DFT results

stepped Si(001)-2x1:H surface, SB steps, rebonded edge structure, reaction Si3H8(g) + H* → Si2H5* + SiH4(g) (exchange with a surface group; the molecule's Si atom gives one of its own H atoms to the leaving group, and takes the surface's) at a surface Si atom that is rebonded to a step, 4.73 nm² surface cell by ωB97M-V//r2SCAN+rVV10 (remark: not checked against measurements) -> precursor-state adsorption energy before reaction (negative = bound) -0.59 eV, reaction energy ΔE, separated reactants → separated products -0.48 eV, ΔE_rxn from the separated reactants to the adsorbed products, prior to desorption -0.81 eV, ΔE_des of the gaseous product 0.33 eV
α-cristobalite SiO2(101) surface with 4.9 single silanols/nm², etch step (*O)3TiF + HF(g) → (*O)2TiF2···*OH (HF adding across the Ti-O back bond; Ti in place of the reacting Si atom), 1.63 nm² surface cell by r2SCAN+rVV10 (remark: not checked against measurements) -> adsorption energy of the pre-reaction complex (negative if exothermic) -0.51 eV, ΔE (separated reactants → product) -0.62 eV, ΔE_rxn (separated reactants → product, best site found) -1.00 eV
otherwise H-covered Si(001)-2×1, reaction Ge2H6(g) → Ge2H5* + H* (dissociative adsorption; Ge2H5 goes to the Ge atom and H to the Si atom) at the two atoms of one dimer (bare Si and bare Ge), 2.36 nm² cell by rev-vdW-DF2//r2SCAN+rVV10 (remark: not checked against measurements) -> precursor-state adsorption energy before reaction (negative = bound) -0.50 eV, reaction energy ΔE, separated reactants → product -2.15 eV